Formula	Symmetry	Theory	Remark	net spin moment [Bohr magnetons per atom]
CuInPt₂	P4/mmm	r2SCAN meta-GGA	-	0.00
Co3In2Sn2	Immm	r2SCAN meta-GGA	-	0.27
SbTeSe	C2/m	r²SCAN+rVV10	-	0.00
Ga₂Gd₃Ni₆	Im3̄m	r2SCAN meta-GGA	the magnetic order is undecided	2.03
Al₂F₉Sc	P3̄m1	r2SCAN meta-GGA	-	0.00
AlGa₂Pt₅	Pbam	r2SCAN meta-GGA	-	0.00
YAl3Ge3	P63/mmc	r2SCAN meta-GGA	-	0.00
ZnAlCrO4	Imma	HSE06 hybrid DFT	-	0.00
Ir₁₃Ni₃	Amm2	r2SCAN meta-GGA	-	0.00
Cu₄S₃Tl	P4/mmm	r2SCAN meta-GGA	-	0.00
BaCu₄O₄	P4/nbm	r2SCAN meta-GGA	the magnetic order is undecided	0.22
Au₃GeSr	P4/nmm	r2SCAN meta-GGA	-	0.00
FePd₇	I4/mmm	r2SCAN meta-GGA	-	0.72
Mn₃Ta	P3m1	r2SCAN meta-GGA	-	0.00
Mn5Si3-type Si₃Zr₅	-	r2SCAN meta-GGA	-	0.00
ErGeNiSi₂	Cmmm	r2SCAN meta-GGA	4f moments left out	0.00